Computed values

crystal	symmetry	case	theory	remark	result
4H-silicon carbide	P6<sub>3</sub>mc, #186	titanium at an interstitial site (Ti<sub>i</sub>), most favourable atomic arrangement for each defect charge	HSE	not checked against measurements	thermodynamic transition level ε(+2/+1) relative to the valence band maximum at a hydrostatic volumetric strain of -1.5% 1.852 eV; thermodynamic transition level ε(+2/+1) relative to the valence band maximum at a hydrostatic volumetric strain of +1.5% 1.854 eV; Fermi level above E<sub>V</sub> at which the stable charge state changes between +2 and +1, with -2% biaxial strain in the (001) plane 1.858 eV; Fermi level above E<sub>V</sub> at which the stable charge state changes between +2 and +1, with +2% biaxial strain in the (001) plane 1.674 eV; (+2/+1) charge transition level above the VBM at -1% strain under uniaxial stress along [100], most favorable defect orientation 1.802 eV; (+2/+1) charge transition level above the VBM at +1% strain under uniaxial stress along [100], most favorable defect orientation 1.799 eV
3-atom Cu cluster on the bare m-HfO<sub>2</sub>(-111) surface	-	unreacted adsorbed state	r2SCAN+rVV10	this method missed its lab check; the heaped form may be barely stable, or a saddle	energy of the heaped or upright form less the flat-lying form 0.45 eV
copper impurity at the CSL Σ3 (112)[1-10] symmetric tilt boundary in face-centred cubic aluminum	-	solute replacing Al at 0.5 Å from the GB plane, coverage of 1 atom per 0.78 nm²	r²SCAN	this method missed its lab check	E<sub>seg</sub> relative to a substitutional site in bulk Al (negative if bound) -0.06 eV
clean Cu(111) surface	-	full inhibitor layer of 3-hexyne (bound by hexyne → C6H9* + ½ H2), 1.48 nm² supercell, coverage of 2.7 molecules/nm²	r2SCAN+rVV10	-	average C-Cu bond length to the surface 2.12 angstrom; average Bader partial charge of the largest surface-bound fragment of a molecule -0.64 e; dipole moment change per cell with respect to the uninhibited surface (positive end outward = positive) 1.43 e Å
bare Ru(0001)	-	reaction Hf(NEtMe)4 → Hf(NEtMe)3* + NEtMe* (Hf(NEtMe)4 = tetrakis(ethylmethylamido)hafnium) at a full inhibitor layer of butanal (bound by butanal → C4H7O* + ½ H2; 3.8 per nm²), 1.57 nm² cell, gas at 10 Pa	transition-state theory on rev-vdW-DF2//r2SCAN+rVV10	not checked against measurements; from a constrained structure, not a true saddle; the inhibitors move aside, over an unknown barrier; with estimated vibrations	log10 of the forward rate constant from the adsorbed state (s⁻¹) at 250 °C -14.2
the aqueous oxidation of the Si-Si bond of Si(SiH3)2(OH)-SiH3 (a cluster model of silicon) by H2O2	-	3 further explicit waters, etchant at 1 mol/L, multistep oxidation	ωB97M-V/C-PCM//B3LYP-D4	this method missed its lab check	Gibbs energy change ΔG for forming the prereaction complex from the separated reactants at 25 °C 24.7 kJ mol⁻¹; ΔG(separated reactants → intermediate adduct) at 25 °C 87.6 kJ mol⁻¹; TS2 free energy at 25 °C referenced to infinitely separated reactants (Si-O bond making, Si-Si and O-O bond breaking, 3 H transfers) 110.0 kJ mol⁻¹; relative free energy of the product complex (PC) at 25 °C, with the sum of the isolated reactants set to zero -500.8 kJ mol⁻¹
sinoite (disilicon dinitride oxide)	-	fluorine–vacancy defect pair (F<sub>O</sub>–V<sub>Si</sub>), most favourable atomic arrangement for each defect charge	r²SCAN	the supercell may bias an open shell's anisotropy; not checked against measurements	gradient of formation energy against tensile biaxial strain, (001) plane, charge -2, p-type limit (E<sub>F</sub> at VBM) -190 meV/%; dE_f/dε (uniaxial stress ∥ [100], tensile ε > 0, q = -2, E<sub>F</sub> = E<sub>VBM</sub>) -87 meV/%
gas-phase reaction Ta(NH<sub>2</sub>)⁺ → Ta + NH<sub>2</sub>⁺	-	-	ωB97M-V//ωB97X-D3(BJ)	not checked against measurements; a ground state's spin is unsure; an atom's spin-orbit lowering may be too small	energy change on dissociation at 0 K 7.96 eV